Computed values

With PET-OMat-S (machine-learned potential), we obtain for Ir1 Ni3 Rh5 (P31m) a shear modulus (Hill average) of 126.4 GPa, a Young's modulus (Hill average) of 321.1 GPa, an elastic constant C11 of 431.6 GPa, an elastic constant C12 of 149.5 GPa, an elastic constant C13 of 129.5 GPa and an elastic constant C33 of 417.1 GPa.
Calculations on Ag2 Ni1 Pd5 (P2/m) with PET-OMat-S (machine-learned potential) yield a shear modulus (Hill average) of 47.30 GPa, a Young's modulus (Hill average) of 127.9 GPa, a Poisson's ratio (Hill average) of 0.352, a longitudinal speed of sound in a polycrystal of 4.359 km/s, a transverse speed of sound in a polycrystal of 2.082 km/s and an elastic Debye temperature of 280.6 K.
Calculations on K1 Li2 P1 (Pmmn) with PET-OMAD-S+D3(BJ) (machine-learned potential) yield a shear modulus (Hill average) of 16.59 GPa, a Young's modulus (Hill average) of 40.95 GPa, a Poisson's ratio (Hill average) of 0.234, a longitudinal speed of sound in a polycrystal of 5.189 km/s, a transverse speed of sound in a polycrystal of 3.058 km/s and an elastic Debye temperature of 373.9 K.
Calculations on As1 P2 Ta3 (Fdd2) with DFT (PBEsol) yield a shear modulus (Hill average) of 118.2 GPa, a Young's modulus (Hill average) of 298.6 GPa, a highest zone-centre vibration of the computed cell of 413.0 cm⁻¹, a Poisson's ratio (Hill average) of 0.263, a longitudinal speed of sound in a polycrystal of 5.582 km/s and a transverse speed of sound in a polycrystal of 3.167 km/s.